Computed values

r2SCAN+DMFT at 600 K with a fixed double counting run on Co3Cu2Y (space group #191), double counting: fixed, bands: r2scan, kelvin: 600 finished: magnetic-ion PDOS normalized to the total DOS at the poorer DMFT gap edge (0 when the gap is absent or determined by a wide band) = 0.00 %
DFT-r2SCAN run on GeN4Zr2 (space group #65) finished: computed VBM–CBM gap = 0.00 eV
DFT-r2SCAN run on Al2Mn2Pa (space group #139) finished: ρ_calc = 7.05 g/cm³, signed distance to the hull of all other phases (positive above) = 192 meV per atom, energy of cohesion = 4.11 eV per atom, DOS(E_F) = 1.21 per eV per atom
DFT-r2SCAN run on O6TcTe2 (space group #59) finished: shear elastic modulus = 35 GPa, modulus of elasticity = 89 GPa